Simulation summary

amorphous InGaZnO4 (cooled at 3 K/ps), Ga atom (bonded to 5 O at 1.87 to 2.13 Å), defect-free, quenched sample 8
functional: HSE06 on r2SCAN geometries
remark: such values missed their lab check; a learned potential made the glass
⁷¹Ga quadrupolar coupling constant C_Q: 13.0 MHz